We ran DD-PBE0 on V_O containing one H in amorphous In_3W_1Zn_2O_x (remark: a learned potential made the glass; not checked against measurements; leaves out levels buried in the valence band) and found that its σ of the occupied KS defect level over sites, charge -1 is 0.35 eV.